First-principles data

L10 iron platinum (space group #123); PBEsol+SOC; calculated band gap E_g 0.0 eV
GaCo6Fe5 (space group #71); HSE06; calculated band gap E_g 0.0 eV
TcCuF6 (space group R-3), +1.5% biaxial strain in the (0001) plane, other dimensions held; AM05; calculated band gap E_g 0.0 eV
C14H16Cl2N2O6 (space group #2), P = 0.5 GPa; LDA; calculated band gap E_g 1.4 eV
RhZnTi4 (space group #129), P = 16 GPa; BLYP; calculated band gap E_g 0.0 eV
Bi4AuPd5 (space group #71), sheared by +2.25% between the [010] and [001] axes; r2SCAN-L; calculated band gap E_g 0.0 eV
orthorhombic molybdenum(VI) fluoride; PBEsol; calculated band gap E_g 3.8 eV
C4O6 (space group #14); mBEEF; calculated band gap E_g 4.1 eV
ordered AgSn0.5Ge0.5SiP3 (space group #1), P1 configuration, 57% heteroatomic pairs; LDA; calculated band gap E_g 0.0 eV
TiCu6Al (space group Pmm2); HSE06; calculated band gap E_g 0.0 eV
ordered Pb2HgSe0.5Te2.5 (space group #8); LAK; calculated band gap E_g 0.8 eV
Cd3ZnS2Te2 (space group R3m); HSE06; calculated band gap E_g 1.0 eV
Sn2Zn2Sr (space group #11); PBEsol; calculated band gap E_g 0.0 eV
FeLuGe2 (space group #63), -4.5% isotropic strain within the (001) plane; HSE06; calculated band gap E_g 0.0 eV
TiSi (titanium monosilicide) (space group #65), +1.5% strain along [001], no Poisson relaxation; WC; calculated band gap E_g 0.0 eV; vs experiment: unstrained TiSi (Pnma): band gap 0 eV (metallic, no gap)
HgO (mercury monoxide) (space group #62), in the SnO lattice; HSE06; calculated band gap E_g 0.0 eV; vs experiment: unstrained HgO (montroydite, Pnma): band gap 1.9 eV